First-principles data

When a surface O atom (bonded to Ti, and to Ti of the adsorbate; accepting an H bond from O; 0.1 Å above the adsorbate-free surface's top heavy atom) beside the adsorbed product of the step O-H* + Ti(NEt2)4 → O-Ti(NEt2)3* + HNEt2 on hydroxyl-covered anatase TiO2(001) with a terminal OH density of 4.7 × 10¹⁴ cm⁻² (areal coverage of 0.78 per square nanometer) is calculated with r2SCAN on r2SCAN+rVV10 geometries (remark: the real surface's full reconstruction is left out; the product may have lower forms), the Bader charge of O (ground state) is -1.17 e and the Bader charge of O (with the core hole, counting its charge) is -0.74 e.